DFT results

Formula, Functional, Remark, Reaction energy at infinite separation of the adsorbed species [eV]
CH2CNC* → CHCNC* + H* on Ru(10-15), rev-vdW-DF2, not checked against measurements, -0.11
elementary step CHCHCHCH(C)O* + O* → CHCCHCH(C)O* + OH* on Mo(111), RPBE//rev-vdW-DF2, not checked against measurements, 0.50